Sn_i in amorphous Ni60Nb40, starting positions at the largest voids, after relaxation, mean over sites by r²SCAN (remark: a learned potential made the glass) → QB(Sn), relaxed site -0.19 e, Bader volume of Sn at its equilibrium site 18.0 Å3, μ(Sn) at the equilibrium site 0 Bohr magnetons, shortest interatomic distance from Sn after relaxation 2.49 Å
hydroxylated bixbyite In2O3(111) surface with 3.4 bridging OH groups per nm², Sn atom (in C6H18N3Sn; bonded to 3 N, and to O of the surface) of the adsorbed product of the step O-H* + Sn(NMe2)4 → O-Sn(NMe2)3* + HNMe2, at a coverage of 0.56/nm² by r²SCAN on r²SCAN+rVV10 geometries (remark: the product may have lower forms) → Bader atomic charge q(Sn) in the electronic ground state 2.12 e, atoms-in-molecules (AIM) charge on Sn with the core vacancy present and its charge counted 2.33 e, ΔN_Bader of the adsorbate (core-hole state minus ground state, overestimates charge transfer) 0.30
titanium carbide [Fm-3m, No. 225], Sn diffusion by exchange with a vacancy, replacing carbon, with a carbon-site vacancy as its partner by r²SCAN → net Bader charge of the Sn atom in the transition state -0.10 e, magnetic moment of Sn at the transition state 0 Bohr magnetons, relaxation volume at the saddle point 24.5 Å3, shortest Sn-C interatomic distance at the saddle point 2.18 Å, shortest Sn-Ti interatomic distance at the saddle point 2.44 Å
ruthenium monosilicide [Pm-3m, No. 221], Sn on the Si site by r²SCAN → Bader charge on Sn 0.87 e, Sn magnetic moment 0 Bohr magnetons, trace of the relaxation volume tensor 8.8 Å3, closest Sn-Ru contact 2.61 Å, closest Sn-Si contact 2.96 Å
ScAl [Pm-3m], Sn migration by the vacancy mechanism, on Al's site, paired with a vacancy of Al by r²SCAN → net Bader charge of the Sn atom in the transition state -1.73 e, magnetic moment of Sn at the transition state 0 Bohr magnetons, relaxation volume at the saddle point 15.3 Å3, shortest Sn-Sc interatomic distance at the saddle point 2.95 Å, shortest Sn-Al interatomic distance at the saddle point 3.27 Å